Computed values

Task: estimate the r²SCAN result for near-interface O interstitial in HfO2/Ge(001) (0.5 Å into the Ge from interface 1, the upper (001) face of Ge against HfO2, bonded to 2 Ge at charge +2, bonded to 1 Ge + 1 Hf at charge -2) (remark: one site in one model; includes a wider rearrangement of the stack; the defect moves or rebonds away from this site; not converged with the cell's size; its depth differs with its charge; the same calculation in HSE06 missed its lab check).
Answer: effective correlation energy U_eff at charge state 0 1.55 eV and effective correlation energy U_eff at charge state -1 -1.23 eV